First-principles data

HSE06 on r²SCAN geometries gives the 90° basal-plane Shockley partial in SiC (P63mc, #186) (4H polytype, Burgers vector 1/3⟨1-100⟩, line along ⟨11-20⟩, glide plane (0001), core structure: glide set, with the single-period reconstruction, dipole array with cores 19 Å apart) (remark: not checked against measurements) an average line energy of the C- and Si-terminated dislocation cores, sum of core, elastic strain and fault terms of 1.452 eV/Å.